First-principles data

[r2SCAN+rVV10 shifted to the HSE06 gap] ordered TlIn0.5Al0.5Se2 [C2]: computed absorption onset energy minus bandgap = 0.33 eV, direct absorption onset at α = 10 μm⁻¹ = 2.86 eV, absorption coefficient at 589 nm from direct transitions = 0.00 per μm, maximum theoretical PV efficiency for a 0.5-micrometer-thick absorber (direct absorption only) = 7.2 %
[r2SCAN+rVV10] In3SbSe2 [I4/mmm]: volume-specific absorption cross-section σ_abs/V of a small sphere in H₂O (400–700 nm) = 13 μm²/μm³, volume-specific absorption cross-section σ_abs/V of a small sphere in H₂O (700–1350 nm) = 9.7 μm²/μm³
[HSE06] CdSb2 (cadmium antimonide) [P-3m1]: computed energy gap = 0.00 eV
[r2SCAN] Sr-Zn-Al compound Sr2Zn3Al2 [C2/m]: reflectance dip wavelength = 700 nm, dip reflectance = 58 %
[r2SCAN+U+rVV10] CsAgCo2Cl6 (cesium silver cobalt chloride) [C2/c]: computed energy gap = 2.46 eV
[r2SCAN shifted to the HSE06 gap] apatite-type Sr5(PO4)3Br: ordinary-ray index of refraction at a wavelength of 589 nm = 1.71, index of refraction along c at a wavelength of 589 nm = 1.72
[r2SCAN] La-Zn-Ga compound La3Zn4Ga2 [C2/m]: average Bader charge of La = 1.41 e, average Bader charge of Zn = -0.57 e, average Bader charge of Ga = -0.97 e
[r2SCAN] BaPt2P2 [I4/mmm]: bare intraband plasma frequency ħω_p = 4.92 eV, minimum unscreened plasma energy over polarizations = 3.89 eV, energy of the lowest-lying plasmon = 12.76 eV, negative of the ratio of the real to the imaginary part of the permittivity at 633 nm = 0.19, α_s (opaque sample) = 47 %, daylight transmission at 10 nm thickness = 38 %
[r2SCAN] Y5As4S [I4/m]: g(E_F) = 0.19 per eV per atom
[r2SCAN] Ba-Pt-Au compound Ba2PtAu [P21/m]: volume-specific absorption cross-section σ_abs/V of a small sphere in H₂O (400–700 nm) = 15 μm²/μm³, volume-specific absorption cross-section σ_abs/V of a small sphere in H₂O (700–1350 nm) = 11 μm²/μm³
[r2SCAN] TaVMn2Fe2Ge2 [P-4m2]: plasma frequency = 2.40 eV, √⟨v_F²⟩ = 2.30 ×10⁵ m/s, figure of merit ρ_0λ = 21.6 ×10⁻¹⁶ Ω m², ħω_p,min = 2.21 eV, ω_p,max = 2.74 eV, resistivity × MFP along the best axis = 18.4 ×10⁻¹⁶ Ω m²
[r2SCAN+rVV10] Ge2SiAs3 [C2/m]: number of electrons in occupied 4s states per Ge atom = 1.3, centroid of the occupied Ge 4s PDOS (E_VBM = 0) = -9.35 eV, number of electrons in occupied 4p states per Ge atom = 2.5, number of electrons in occupied 3p states per Si atom = 2.5, number of electrons in occupied 4s states per As atom = 1.7, centroid of the occupied As 4s PDOS (E_VBM = 0) = -10.68 eV